NaCdAs(0 1 0) surface [Pnma, no. 62], 8.9 Å film by r2SCAN+rVV10 -> electron affinity 3.60 eV
Fr₂Se(1 1 0) surface [Fm-3m, no. 225], 14.9 Å film by HSE06 hybrid DFT -> electron affinity 1.62 eV
GeO₂(0 0 1) surface [C2/m, no. 12], 19.6 Å film by AM05 -> electron affinity 5.71 eV
NiPtO₃(11-20) surface [R-3, no. 148], 7.7 Å film by HISS (remark: not the ground state) -> electron affinity 6.39 eV
YMoN3 [C2/c], (001) surface, 11.5 Å film by HISS+SOC -> electron affinity 3.85 eV
GeTe [R-3m, no. 166], freestanding sheet, 3 layers by HSE06 hybrid DFT -> electron affinity 3.91 eV [experimental value: GeTe (R3m): electron affinity 4.2 eV (2e+20 carriers per cm³, from Al-Al2O3-GeTe junction, tunnelling)]
Pb₂CdS₃(1 0 0) surface [Imm2, no. 44], 4.2 Å film by r2SCAN+rVV10 -> electron affinity 3.25 eV
La₃NPBi(1 1 0) surface [P2₁/m, no. 11], 7.7 Å film by DFT (PBEsol) -> electron affinity 2.97 eV
BaNiO₂(1 0 0) surface [Cmcm, no. 63], 5.6 Å film by r2SCAN meta-GGA -> electron affinity 1.63 eV
Ge8S3Se3Te2 [Cm], sheet, 1 layer by rVV10 (remark: doubtful) -> electron affinity 3.68 eV
NaP, (001) film, about 10 Å thick, with K for the outermost Na by DFT-LDA -> electron affinity 1.12 eV
CaHgBr2 [R-3m], (11-20) surface, 18.7 Å film by rev-vdW-DF2 (remark: doubtful: the result may owe much to the strain of another method's geometry) -> electron affinity 2.75 eV